Simulation summary

1. Tl4Si5O12 (C2/c): r2SCAN shifted to the HSE06 gap principal refractive index at 589 nm (19° from a) 1.86, index of refraction for b-polarized light (589 nm) 1.88, index of refraction at 589 nm for light polarized 24° from the c-axis 1.89
2. tetragonal double perovskite Cs2AgAuCl6: r2SCAN+rVV10 shifted to the HSE06 gap static index of refraction (electronic only) 2.74, electronic dielectric constant 7.49, optical anisotropy Δn in the long-wavelength limit 1.072, Δn at 589 nm 0.709, threshold energy for direct absorption of 1 per micrometer 1.13 eV, calculated excess of the optical onset over the energy gap 0.10 eV
3. YMg3Ni2 (C2/m): DFT (r2SCAN) bare conduction-electron plasma energy Ep 3.35 eV, lowest principal unscreened plasma frequency 2.97 eV, lowest plasmon frequency 11.42 eV, localised surface plasmon Q factor (−ε1/ε2) for 633 nm light 0.44, opaque-surface solar absorptance α_sol 34 %, visible light transmittance of a 10 nm film 30 %
4. MgV4O8 (Cm): r2SCAN+U number of electrons in occupied 3d states per V atom 3.0, VBM-referenced center of mass of the occupied V 3d partial DOS -3.39 eV, number of electrons in occupied 2p states per O atom 5.0, VBM-referenced center of mass of the occupied O 2p partial DOS -4.68 eV